Computed values

With r2SCAN, we obtain for Hf4Al11Si (Pmmm) a bare conduction-electron plasma energy Ep of 4.52 eV, a minimum Drude plasma frequency over polarization directions of 3.46 eV, an energy of the lowest plasmon mode of 16.90 eV, a plasmonic quality factor −ε1/ε2 at 633 nm of 0.00, a solar absorptance at zero transmittance of 40 % and a T_vis of a 10 nm film of 16 %.
With r2SCAN, we obtain for BiPdSe (P3m1) a bare conduction-electron plasma energy Ep of 5.41 eV, a minimum Drude plasma frequency over polarization directions of 4.58 eV, an energy of the lowest plasmon mode of 17.01 eV, a plasmonic quality factor −ε1/ε2 at 633 nm of 0.17, a solar absorptance at zero transmittance of 35 % and a T_vis of a 10 nm film of 16 %.
Calculations on CsCl-type CaTl (Pm-3m) with r2SCAN yield a bare conduction-electron plasma energy Ep of 6.68 eV, an energy of the lowest plasmon mode of 10.53 eV, a plasmonic quality factor −ε1/ε2 at 633 nm of 2.0, a solar absorptance at zero transmittance of 26 %, a T_vis of a 10 nm film of 51 % and an average interband dielectric loss factor ε″ over the 800–2500 nm band of 19.
With r2SCAN, we obtain for MgCu2In (Fm-3m) a bare conduction-electron plasma energy Ep of 7.76 eV, an energy of the lowest plasmon mode of 12.54 eV, a solar absorptance at zero transmittance of 29 %, a T_vis of a 10 nm film of 12 % and an average interband dielectric loss factor ε″ over the 800–2500 nm band of 9.0.
Calculations on Tb2RuB6 (Pbam) with r2SCAN yield a bare conduction-electron plasma energy Ep of 1.67 eV, a minimum Drude plasma frequency over polarization directions of 1.27 eV, an energy of the lowest plasmon mode of 19.59 eV, a solar absorptance at zero transmittance of 54 %, a T_vis of a 10 nm film of 23 % and a width of the photon-energy range with hyperbolic dispersion of 0.00 eV.
With r2SCAN, we obtain for MgRu2Sn (Fm-3m) a bare conduction-electron plasma energy Ep of 6.52 eV, an energy of the lowest plasmon mode of 17.94 eV, a solar absorptance at zero transmittance of 40 %, a T_vis of a 10 nm film of 35 % and an average interband dielectric loss factor ε″ over the 800–2500 nm band of 4.9.
With r2SCAN, we obtain for SrPdCuGa2 (I-4m2) a bare conduction-electron plasma energy Ep of 5.53 eV, a minimum Drude plasma frequency over polarization directions of 5.25 eV, an energy of the lowest plasmon mode of 12.39 eV, a plasmonic quality factor −ε1/ε2 at 633 nm of 0.77, a solar absorptance at zero transmittance of 30 % and a T_vis of a 10 nm film of 37 %.
Calculations on TaW3Mo8 (Immm) with r2SCAN yield a bare conduction-electron plasma energy Ep of 7.25 eV, an energy of the lowest plasmon mode of 10.85 eV, a plasmonic quality factor −ε1/ε2 at 633 nm of 0.02, a solar absorptance at zero transmittance of 35 %, a T_vis of a 10 nm film of 16 % and a width of the photon-energy range with hyperbolic dispersion of 0.00 eV.
Calculations on Ca2Ir3CuSi4 (P-4m2) with r2SCAN yield a bare conduction-electron plasma energy Ep of 4.32 eV, a minimum Drude plasma frequency over polarization directions of 2.90 eV, an energy of the lowest plasmon mode of 18.28 eV, a plasmonic quality factor −ε1/ε2 at 633 nm of 1.2, a solar absorptance at zero transmittance of 33 % and a T_vis of a 10 nm film of 42 %.
Calculations on YRh2Bi2 (Pmmn) with r2SCAN yield a bare conduction-electron plasma energy Ep of 3.70 eV, a minimum Drude plasma frequency over polarization directions of 2.33 eV, an energy of the lowest plasmon mode of 13.64 eV, a solar absorptance at zero transmittance of 45 %, a T_vis of a 10 nm film of 25 % and a width of the photon-energy range with hyperbolic dispersion of 0.00 eV.
Calculations on ThAu2Al2 (P4/nmm) with r2SCAN yield a bare conduction-electron plasma energy Ep of 4.58 eV, a minimum Drude plasma frequency over polarization directions of 3.42 eV, an energy of the lowest plasmon mode of 13.41 eV, a solar absorptance at zero transmittance of 43 %, a T_vis of a 10 nm film of 22 % and a width of the photon-energy range with hyperbolic dispersion of 0.00 eV.
With r2SCAN, we obtain for Sr2NiZn6 (P-3m1) a bare conduction-electron plasma energy Ep of 4.52 eV, a minimum Drude plasma frequency over polarization directions of 4.31 eV, an energy of the lowest plasmon mode of 11.13 eV, a plasmonic quality factor −ε1/ε2 at 633 nm of 0.85, a solar absorptance at zero transmittance of 28 % and a T_vis of a 10 nm film of 26 %.